First-principles data

Calculations on the recoil ejection of HfF5 from the surface of rearranged form of amorphous HfO2 with F, then modified (added HF: 6.7 per nm²) (whole HfF5 group kicked away from the surface along its normal, ligands shared with neighbours included, 2 Hf-F and 3 F-Hf surface bonds, Hf 1.62 Å below the topmost atom, 1.19 nm² slab cell at 0 K) with HSE06 on r2SCAN geometries (remark: not checked against measurements; a learned potential made the glass) yield an energy to remove a neutral HfF5 fragment to infinity without any relaxation of 12.62 eV.
Calculations on the recoil ejection of Si from the surface of bare Si(111), with adatoms and rest atoms (2×2) (Si at the very top of the surface launched straight out along the normal, 4×Si-Si bonds, A = 1.54 nm², T = 0 K) with HSE06 on r2SCAN geometries (remark: the same calculation in r2SCAN missed its lab check on differences between elements' cohesive energies) yield an unrelaxed binding energy of Si (cost of removal as a neutral atom, all atoms fixed) of 6.10 eV.